Computed values

Task: estimate the HSE06 on r2SCAN geometries result for MgZnO₂ in space group Pmc2₁ doped to 2.6×10²¹ cm⁻³ with Sn on the Mg sublattice (12.5% of sites) (ordered alloy, periodic array of neutral dopants, at the undoped r2SCAN lattice, no spin-orbit coupling) (remark: not checked against measurements; the host is distorted throughout the cell).
Answer: computed Ē_IB − E_VBM of the lowest in-gap impurity band 0.16 eV, computed lowest in-gap impurity band, lower edge relative to the valence band maximum 0.03 eV, computed E_IB,top − E_VBM for the lowest in-gap impurity band 0.24 eV, occupation of the lowest dopant-induced band in the gap 100 %, share on Sn of the lowest impurity band in the gap 0.0 % and Sn-neighbor fraction of the lowest IB in the gap 24 %

Task: estimate the harmonic transition-state theory on rev-vdW-DF2 result for the surface reaction SiI₃N(CH₃)₂* → N(CH₃)₂* + SiI₃* on the Si termination of HfSi(210) indexed with b < c < a (remark: this method missed its lab check on barriers; an adsorbate has partly split; it probably has a faster way to split; only an estimate, as no saddle converged).
Answer: log10 k_f(200 °C) in s⁻¹ 10.3, log10 k_f(300 °C) in s⁻¹ 10.6, log10 k_f(400 °C) in s⁻¹ 10.7 and log10(k_rev/s⁻¹) at 300 °C, per site at unit coverages 5.0

Q: What does rev-vdW-DF2//r2SCAN+rVV10 give for the reaction SiH2(g) + H* → SiH3* (insertion in a surface bond) at a surface N atom on H-covered GaN(000-1) (H on three top atoms in four, 1.05 nm² cell) (remark: not checked against measurements; a structure isn't fully relaxed)?
A: The precursor-state adsorption energy before reaction (negative = bound) is -2.59 eV and the energy of reaction, from isolated reactants to product is -2.95 eV.

Q: What does PBEsol ΔSCF on HSE06 geometries give for a Ge atom (bonded to 1 Si at 2.41 Å and 2 Ge at 2.46 to 2.52 Å; 2.1 Å from the defect's centre; 6.2 Å into the Si0.5Ge0.5 from the interface) at a Si vacancy (charge -1; spin moment 1 μB; 4.9 Å into the Si0.5Ge0.5 from the interface) in a stack of heteroepitaxial Si₀.₅Ge₀.₅ on Si(001) constrained to the substrate's in-plane lattice constant (remark: atoms' shifts narrowly missed their lab check; one small model of the interface)?
A: The initial-state term of ΔE_B(Ge 2p) relative to the same atom in the defect-free model is -0.47 eV and the contribution of final-state screening to the germanium 2p XPS shift compared with the same atom without the defect is -0.19 eV.

Task: estimate the HSE06 result for K on Mo's site in 2H-MoTe2 (P63/mmc).
Answer: acceptor level (-/0) above E_v 0.20 eV, acceptor level (-/0) below E_c 1.01 eV, double acceptor level (2-/-) above E_v 0.68 eV and double acceptor level (2-/-) below E_c 0.53 eV

Task: estimate the rev-vdW-DF2//r2SCAN+rVV10 result for the reaction InMe3 → InMe2* + Me* (dissociative adsorption) on bare rutile TiO2(110) (1.15 nm² cell) (remark: not checked against measurements; sensitive to the slab's thickness).
Answer: precursor-state adsorption energy before reaction (negative = bound) -0.79 eV, energy of reaction, from isolated reactants to product -1.02 eV and reaction energy relative to the separated reactants, product at the best site found -1.31 eV

Task: estimate the HSE06 result for a C–Cu defect pair (C_O–Cuᵢ) in alpha-aluminum oxide (charge 0, spin 1/2, about C1 symmetry, nucleus: O with 4 Al at 1.85 to 2.10 Å and 1 Cu at 2.10 Å, 2.1 Å from the atom with the most spin).
Answer: ¹⁷O hyperfine coupling (A_xx + A_yy + A_zz)/3 -21.3 MHz, anisotropic part b of the ¹⁷O hyperfine interaction (A∥ = a_iso + 2b) -5.89 MHz, electric quadrupole interaction constant eQV_zz/h of O-17 1.68 MHz, EFG asymmetry parameter η 0.79, Voronoi atomic spin population ρ 0.030 electrons and N_s↑ − N_s↓ in the atom's PAW sphere 0.003 electrons

Q: What does r2SCAN+rVV10 give for the band of the bend of OH bonded to Si (mixed with the Si-O stretch of OH bonded to Si; motion of the slab's own bonds; 2 modes per cell) at the reacting site before the step O-H* + HfCl4 → O-HfCl3* + HCl on α-cristobalite SiO₂(101) surface with 4.9 single silanol groups per nm² (1.6 nm² cell)?
A: The relative weight of the specified vibration in the band is 59 %.

Q: What does r2SCAN with semicore states give for an O atom (bonded to 1 Ga and 2 Zn at 1.80 to 1.92 Å) in amorphous Ga-Zn oxide (Ga:Zn = 2:1) (defect-free, quenched sample 6) (remark: such values missed their lab check; a learned potential made the glass)?
A: The C_Q (e²qQ/h) of ¹⁷O is 5.72 MHz.

Task: estimate the harmonic transition-state theory on optB88-vdW//rev-vdW-DF2 result for the reaction MoI4* → MoI3* + I* on Si-terminated Mo5Si3(110) (remark: the same calculation in rev-vdW-DF2 missed its lab check on barriers; it probably has a faster way to split; only an estimate, as no saddle converged).
Answer: log10 k_f(200 °C) in s⁻¹ 7.8, log10 k_f(300 °C) in s⁻¹ 8.5, log10 k_f(400 °C) in s⁻¹ 9.1, log10(k_rev/s⁻¹) at 300 °C, per site at unit coverages -10.5 and log10 of the reactive sticking coefficient at 300 °C 0.0

Q: What does r2SCAN+rVV10//rev-vdW-DF2 give for adsorbed Nb(CH₃)₃Cl₂ on Si-terminated NbSi₂(10-12) carrying 7.8 pre-adsorbed Cl per nm² (1.53 nm² cell) (remark: the same calculation in rev-vdW-DF2 missed its lab check on clean surfaces; the surface itself rearranges; an adsorbed state may be short-lived; the layer has a lower arrangement that the search missed; it binds differently on the clean surface)?
A: The ΔΔE_ads vs. clean surface (positive = weaker binding) is 1.16 eV.

Task: estimate the HSE06 on r2SCAN+rVV10 geometries result for Y/V co-doped orthorhombic Pbcn HfO₂ with 6.25% Y and 6.25% V on the cation sites (stress-free, one quasi-random Hf28Y2V2O64 cell) (remark: not checked against measurements).
Answer: computed band gap (counting any defect levels) 3.67 eV

Task: estimate the RPBE on rescaled PBEsol geometries result for the solute Mn on the (110) surface of W (Im-3m) (unreconstructed, with the step along [1-11], on the vicinal (5 4 -1) surface with terraces 11.6 Å wide, one Mn per 8.2 Å of step, with Mn in place of a top-layer W atom at the step's foot).
Answer: μ(Mn) 2.2 Bohr magnetons

Q: What does r2SCAN ΔSCF on HSE06 geometries give for an O atom (bonded to 1 Si at 1.60 Å and 1 In at 2.15 Å with an angle of 130°; 4.0 Å from the defect's centre; 0.5 Å into the amorphous SiO2 from the interface) at an O vacancy with 2 N in place of 2 O beside it (charge 0; 1.3 Å into the amorphous InGaZnO4 from the interface) in a stack of a-SiO₂ on a-InGaZnO₄ (model 2) (remark: atoms' shifts narrowly missed their lab check; one small model of the interface; includes a wider rearrangement of the stack; atoms move off their sites)?
A: The O 1s CLS vs. the same atom with the defect absent is 0.47 eV.

Q: What does r2SCAN on HSE06 geometries give for a vanadium-on-B substitution in c-boron nitride (charge -1, spin 3/2, about C3v symmetry, nucleus: B with 4 N at 1.50 to 1.58 Å, 2.64 Å from the atom with the most spin, mean of 3 alike) (remark: in a test radical the isotropic part was over 25% off the all-electron value)?
A: The isotropic ¹¹B hyperfine coupling constant is 4.67 MHz and the axial part b of the boron-11 hyperfine tensor (where A∥ = a + 2b) is 1.03 MHz.

Task: estimate the optB86b-vdW on r2SCAN geometries result for a Cd-on-N substitution (Cd_N) in vanadium mononitride (P-6m2) (remark: not checked against measurements; a structure wasn't relaxed in its final electronic state).
Answer: E_sol(Cd) vs. bulk Cd and N₂ 13.00 eV